Calculated properties

## Ni3AgSn2Sb in Cm, +1.5% biaxial strain in the (100) plane
HSE06 results
D(E) averaged from about 0.2 eV below to about 0.2 eV above EF: 0.300 states/eV per atom
strain energy per atom: 3.898 meV per atom
mean in-plane stress σ∥ (positive = tensile): 2.388 GPa

## TbPtC2 in Amm2
mBEEF results
D(E) averaged from about 0.2 eV below to about 0.2 eV above EF: 0.799 states/eV per atom
mean carrier speed at the Fermi energy: 1.335 10⁵ m/s
near-EF spin polarization: -77.80 %
maximum atom-resolved spin moment: 5.614 μB

## Ga2CuPdCa in No. 119, at 2.5 GPa
HSE06 results
D(E) averaged from about 0.2 eV below to about 0.2 eV above EF: 0.363 states/eV per atom

## Cu2W3Ta in No. 65, -1.5% uniaxial strain along [010]
r2SCAN+SOC results
D(E) averaged from about 0.2 eV below to about 0.2 eV above EF: 0.655 states/eV per atom